CrAl₂ (Pnma, orthorhombic), ferromagnetic order by LDA → density of states within about 0.4 eV of the Fermi level 0.645 states/eV per atom, spin polarisation near the Fermi level 0.55 %, largest spin moment on one atom 1.429 μB
K₅AgO₂Po (P4/mmm, tetragonal) by WC → volume 30 Å³/atom
LiScNiSi (F4̄3m, cubic) by LDA → formation energy -0.7 eV/atom
YbMnSb₂ (P4/nmm, tetragonal), ferromagnetic alignment by r²SCAN (remark: 4f moments left out) → net magnetic moment 1.0 μB/atom
Mg₃Cd₂ZnS₆ (P3m1, trigonal) by MACE-MPA-0+D3(BJ) (machine-learned potential) → bulk modulus 60 GPa
Lu₅Ru₄In (P4/mmm, tetragonal) by PBEsol → formation energy -0.4 eV/atom
Ti₄MnSe₈ (R3̄m, rhombohedral) by vdW-DF-cx (remark: doubtful: it includes the strain energy of another functional's geometry) → formation energy -1.1 eV/atom
calcium nickel nitride (CaNiN) (P4/mmm, tetragonal), uniaxially strained by -0.8% along [001] by mTASK → density of states within about 0.2 eV of the Fermi level 0.419 states/eV per atom, mean Fermi velocity 5.460 10⁵ m/s
wurtzite magnesium telluride by PBEsol → hole mass (harmonic mean over directions) 0.443 m_e, shear modulus (Hill average) 11.13 GPa, Young's modulus (Hill average) 30.30 GPa, elastic constant C11 52.50 GPa, elastic constant C12 31.01 GPa
CdO (Fm-3m) by rev-vdW-DF2 → density of states within about 0.4 eV of the Fermi level 0.313 states/eV per atom, highest zone-centre vibration of the computed cell 403.5 cm⁻¹
CsPbSb (P6₃mc, hexagonal) by PBEsol+D3(BJ) → calculated smallest direct gap 0.659 eV
La₂Pd₂In (P4/mbm, tetragonal) by PBEsol → density 8.427 g/cm³, mean distance to the nearest neighbour 2.915 Å, lattice constant a 7.795 Å, lattice constant c 3.927 Å, mean distance from the La site to its 6 nearest neighbours 3.040 Å